Simulation summary

Within r²SCAN, Mg2Pt3Ge (space group R-3m) (remark: metallic, and in good metals electrons carry most of the heat) is found to have a Pugh's ratio B/G of 2.42, a longitudinal sound velocity v_L of 4.56 km/s, a transverse sound velocity of 2.35 km/s, an average sound velocity of 2.63 km/s, a Debye temperature θ_D of 307 K and a glass limit of κ_lat of 0.79 W/(m K).
RhZnGa4 (space group I4/mcm) was studied in r²SCAN (remark: metallic, and in good metals electrons carry most of the heat), where its Pugh's ratio B/G equals 4.42, its longitudinal sound velocity v_L equals 4.14 km/s, its transverse sound velocity equals 1.73 km/s, its average sound velocity equals 1.95 km/s, its Debye temperature θ_D equals 230 K and its glass limit of κ_lat equals 0.66 W/(m K).
Within r2SCAN+rVV10, Cs2Ni3S4 (space group P63/mmc) is found to have a Pugh's ratio B/G of 4.41, a longitudinal sound velocity v_L of 3.08 km/s, a transverse sound velocity of 1.28 km/s, an average sound velocity of 1.45 km/s, a Debye temperature θ_D of 149 K and a glass limit of κ_lat of 0.37 W/(m K).
AuScGeS3 (space group Cmcm) was studied in r²SCAN, where its Pugh's ratio B/G equals 1.93, its longitudinal sound velocity v_L equals 4.19 km/s, its transverse sound velocity equals 2.32 km/s, its average sound velocity equals 2.59 km/s, its Debye temperature θ_D equals 280 K and its glass limit of κ_lat equals 0.65 W/(m K).
Eu2GeB2O8 (space group Pbcn) was studied in r²SCAN, where its Pugh's ratio B/G equals 1.84, its longitudinal sound velocity v_L equals 6.11 km/s, its transverse sound velocity equals 3.43 km/s, its average sound velocity equals 3.81 km/s, its Debye temperature θ_D equals 512 K and its glass limit of κ_lat equals 1.5 W/(m K).
LaY7O12 (space group I212121) was studied in r²SCAN, where its Pugh's ratio B/G equals 2.34, its longitudinal sound velocity v_L equals 6.61 km/s, its transverse sound velocity equals 3.45 km/s, its average sound velocity equals 3.86 km/s, its Debye temperature θ_D equals 462 K and its glass limit of κ_lat equals 1.2 W/(m K).
Cu3NbTe2Se2 (space group Cmm2) was studied in r2SCAN+rVV10, where its Pugh's ratio B/G equals 1.55, its longitudinal sound velocity v_L equals 3.52 km/s, its transverse sound velocity equals 2.07 km/s, its average sound velocity equals 2.30 km/s, its Debye temperature θ_D equals 237 K and its glass limit of κ_lat equals 0.51 W/(m K).
Ti3Fe2Ru (space group P4/mmm) was studied in r²SCAN (remark: metallic, and in good metals electrons carry most of the heat), where its Pugh's ratio B/G equals 1.62, its longitudinal sound velocity v_L equals 6.32 km/s, its transverse sound velocity equals 3.68 km/s, its average sound velocity equals 4.08 km/s, its Debye temperature θ_D equals 511 K and its glass limit of κ_lat equals 1.3 W/(m K).